Calculated properties

- GaIn2PtZr4 (space group I4mm): HSE03 (remark: doubtful: it includes the strain energy of another functional's geometry) configurational energy (I4/mmm ordering taken as zero) -0.836 meV per atom
- Y4Sb3Bi (space group P2/c): HSE (remark: doubtful: it includes the strain energy of another functional's geometry) configurational energy (I4/mmm ordering taken as zero) -1.133 meV per atom
- Sc4CSeS2 (space group F222): vdW-DF-C09 (remark: doubtful: it includes the strain energy of another functional's geometry) configurational energy (I4/mmm ordering taken as zero) 23.24 meV per atom
- CdSn2S3 (space group Cmmm): PET-OMat-S (machine-learned potential) (remark: doubtful: it includes the strain energy of another functional's geometry) configurational energy (I4/mmm ordering taken as zero) 17.43 meV per atom